1. In2Ga5P3Sb4 (Cm), O replacing P (O_P) (next to 4 In), 1/9 substitution: r²SCAN unit cell dimension a 7.288 Å, lattice parameter b 4.209 Å, lattice parameter c 24.04 Å, average distance from the dopant site to its 4 nearest neighbors 2.322 Å, relative change in volume per atom -1.726 %